DFT results

According to r2SCAN+D3(BJ), trigonal HfZr₂S₂Se₄ in P3m1, No. 156 (+1.5% biaxial strain in the (0001) plane, other dimensions held) has a calculated minimum direct band gap of 1.278 eV.

According to r2SCAN+D4, rhombohedral ordered Ba₀.₅Ca₀.₅SO₄ in R-3, No. 148 has a calculated minimum direct band gap of 7.012 eV.

At the DD-r2SCANH+SOC level, tetragonal Rb₂HfBrI₅ in I4mm, No. 107 shows a calculated minimum direct band gap of 3.839 eV.

According to PBEsol, trigonal RbZnBiF₆ in P312, No. 149 has a calculated minimum direct band gap of 4.653 eV.

According to HSE06, ScInGa2N4 in I-4 has a calculated minimum direct band gap of 3.131 eV.

According to HSE06+D3, Sb2Se3 in P-3m1 has a calculated minimum direct band gap of 0.570 eV. As measured, Sb2Se3 (Pnma) has a smallest direct gap of 1.22 eV.

According to M11, rhombohedral AlBN₂ in R3m, No. 160 (+0.8% uniaxial strain along [0001]) has a calculated minimum direct band gap of 10.70 eV.

According to HISS, tetragonal copper zinc tin selenide in I-42m, No. 121 (-2.4% uniaxial strain along [110], other dimensions held) has a calculated minimum direct band gap of 1.208 eV, a strain-induced change in total energy of 5.146 meV/atom and a uniaxial stress (tension positive) of -2.972 GPa. Measurements on unstrained Cu2ZnSnSe4 (I-4) find a band gap of 1.0 eV (direct).

At the HSE06 level, hexagonal RbCdP in P-6m2, No. 187 shows a calculated minimum direct band gap of 0.954 eV.

According to r2SCAN, tetragonal La₅AgS₈ in I-4, No. 82 has a calculated minimum direct band gap of 2.307 eV.

According to HSE06, Cu3N in Pm-3m (+2.4% biaxial strain in the (110) plane, other dimensions held) has a calculated minimum direct band gap of 1.824 eV, a strain-induced change in total energy of 12.10 meV/atom and an average of the two in-plane principal stresses (tension taken as positive) of 5.485 GPa. Measurements on Cu3N (Pm-3m) find a smallest direct gap of 1.79 eV (direct Tauc gap, N-rich film sputtered in pure N2 at 3.5 Pa, surface oxidised, transmission).

According to TASK, VRuAs in F-43m has a calculated minimum direct band gap of 1.475 eV.